* Fe3Co2 (P4/mmm): r²SCAN bulk modulus 196 GPa
* PtPd2Rh (P63/mmc): r²SCAN bulk modulus 211 GPa
* Ga3Ir2RhMg3 (P-62m): r²SCAN bulk modulus 134 GPa
* NiMg30CaO32 (P4/mmm): r2SCAN+U bulk modulus 166 GPa
* Au3Cu2 (Immm): r²SCAN bulk modulus 154 GPa
* AgNi3Y4 (Pmm2): r²SCAN bulk modulus 78 GPa
* GaPtMg2 (P63/mmc): r²SCAN bulk modulus 97 GPa
* Al8Mn4Tm (I4/mmm): r²SCAN bulk modulus 98 GPa
* Al2ZnGeN4 (I-42m): r²SCAN bulk modulus 200 GPa
* Fe3BO6 (Pnma): r2SCAN+U bulk modulus 197 GPa
* SbS24I3 (R3m): r2SCAN+rVV10 bulk modulus 11 GPa
* Pd2YCa (P4/mmm): r²SCAN bulk modulus 79 GPa
* Cs2SnO12H6 (P-3): r2SCAN+rVV10 bulk modulus 30 GPa
* Ba5Hf4S13 (I4/mmm): r2SCAN+rVV10 bulk modulus 75 GPa
* Al3Au2Ca2 (C2/m): r²SCAN bulk modulus 67 GPa
* PbPd2La2 (P4/mbm): r²SCAN bulk modulus 76 GPa
* Pr3Mn2Sb3O14 (R-3m): r2SCAN+U bulk modulus 167 GPa
* GaCo4Y2Ge3 (P-4m2): r²SCAN bulk modulus 115 GPa
* AlRhLu (Pnma): r²SCAN bulk modulus 124 GPa
* Ti3InS6 (R-3): r²SCAN bulk modulus 31 GPa
* Sn3KAs3 (Pnma): r2SCAN+rVV10 bulk modulus 23 GPa
* CaBe2Ge2-type Ir2GdSi2: r²SCAN bulk modulus 191 GPa
* Ba2ZrSeS3 (Immm): r2SCAN+rVV10 bulk modulus 59 GPa
* C16H12FeN8 (C2/c): r2SCAN+rVV10 bulk modulus 19 GPa